Simulation summary

* tetragonal K2CaGeO4 (I-4, No. 82): DD-r2SCANH theoretical minimum direct band gap 7.220 eV